Q: What does r²SCAN+D3(BJ) give for CB₄Cl₆O (R3m, rhombohedral) (at 2 GPa)?
A: The calculated min. direct gap is 4.433 eV.

Task: estimate the evGW0@r²SCAN result for AlGaSc₂N₄ (I4̄, tetragonal) (+3% uniaxial strain along [110]).
Answer: calculated min. direct gap 4.365 eV

Q: What does HSE06 give for OsBaGeO₆ (P312, trigonal) (+3.6% shear strain between [1-100] and [11-20])?
A: The calculated min. direct gap is 1.566 eV, the total energy per atom referenced to zero strain is 3.759 meV per atom and the shear component of the stress tensor is 2.187 GPa.

Q: What does r2SCAN give for Hg₂Pb₃S₄Te (Imm2, orthorhombic) (on the lattice of Cd3Hg2S4Te)?
A: The calculated min. direct gap is 0.813 eV.

Q: What does HSE06+D3(BJ) give for ZrS₂ (R3̄m, rhombohedral)?
A: The calculated min. direct gap is 2.476 eV.

Task: estimate the PBEsol result for GeCO₄ (I4̄, tetragonal).
Answer: calculated min. direct gap 4.999 eV

Task: estimate the HSE06@PBE result for Ge3Sn2SiN8 (Pm).
Answer: calculated min. direct gap 2.802 eV

Q: What does r2SCAN give for ScYAl2O6 (P-3m1)?
A: The calculated min. direct gap is 4.980 eV.